Simulation summary

Compound & Symmetry & Theory & Lattice constant a [Å] & Lattice constant c [Å] & Density [g/cm³] & Mean distance to the nearest neighbour [Å] & Shortest distance between two atoms [Å] \\
\hline
tetragonal Ag$_{2}$CuInS$_{4}$ & I$\bar{4}$, tetragonal & r2SCAN & 5.687 & 10.88 & 4.929 & 2.343 & 2.254 \\